DFT results

Within rev-vdW-DF2//r²SCAN+rVV10, the etch step (*Ge)SiCl3 + H(g) → *Ge• + SiHCl3(g) (H• breaking the last Si-Ge back bond, from the Si side; once the site has reacted with 2 Cl2) on Cl/Si0.5Ge0.5(100)-(2×1) at a coverage of one Cl on each dimer atom (at a site with one Si that starts bonded to Cl at 2.07, Cl at 2.07, Cl at 2.08, Cl at 2.69 and Ge at 2.55 Å, whose 2.55 Å bond breaks, 1.22 nm² cell) (remark: not checked against measurements; includes the strain of a crowded layer; one random arrangement of the alloy) is found to have a reactant adsorption energy (negative if bound) of -0.07 eV and an energy of reaction for the most favourable site examined, with reactants and products at infinite separation of -3.51 eV.
An O atom (bonded to C and Si; one of 3 alike) of intact adsorbed (3-aminopropyl)triethoxysilane on hydroxylated (-111) surface of monoclinic ZrO2 with 4.5 bridging OH groups per nm² (coverage 0.75 per nm²) was studied in HSE06 ΔSCF on r²SCAN+rVV10 geometries (remark: its lab check passed, but had no case like this; a bond of the surface opens), where its BE(O 1s) relative to E_vac of the surface prior to adsorption (single-line experimental calibration) equals 537.61 eV and its oxygen 1s core-electron binding energy shift (ΔCEBE) from the same level in the substrate equals 2.98 eV.
A top Ga atom (originally bonded to 5 F) carrying 3 dmae (the surface has 3 F fewer; dmae = 2-dimethylaminoethoxide) on fivefold-coordinated site on GaF3(01-12) (2.01 nm² cell) was studied in r²SCAN+rVV10 (remark: a state may be metastable), where its Ga Bader charge equals 2.04 e, its total ligand charge from Bader analysis equals -1.33 e, its Δz of the Ga atom (positive outward) equals 2.35 Å, its shortest bond length between the Ga atom and the surface equals 1.94 Å and its no. of Ga-surface bonds left equals 1.
the reaction Rh(CH2CHCH2)* → Rh* + CH2CHCH2* on Al/Rh-terminated RhAl(110) precovered with 3.0 I per nm² (1.01 nm² cell) was studied in harmonic transition-state theory on RPBE//rev-vdW-DF2 (remark: DFT didn't follow the whole path), where its log10 of the forward rate coefficient in s⁻¹ at 200 °C equals -0.5, its log10 of the forward rate coefficient in s⁻¹ at 300 °C equals 2.0, its log10 of the forward rate coefficient in s⁻¹ at 400 °C equals 3.7 and its lg(k_rev/s⁻¹) at 300 °C, site-normalised, unit coverages equals 4.1.